Calculated properties

LiSc2BiO6 (R3, No. 146), external pressure of 8 GPa
functional: r2SCAN+rVV10
theoretical smallest direct gap: 2.564 eV

HfHgS2 (P3m1, No. 156)
functional: r2SCAN
lattice constant a: 3.615 Å
lattice constant c: 9.470 Å
density: 6.866 g/cm³
mean distance to the nearest neighbour: 2.779 Å

ZrNi2Zn3 (P6/mmm, No. 191)
functional: PBEsol
volume: 14 Å³/atom

Cu3Al2 (I4/mmm, No. 139), constrained to the Pd3Al2 lattice
functional: r2SCAN-L
density of states within about 0.2 eV of the Fermi level: 0.216 states/eV per atom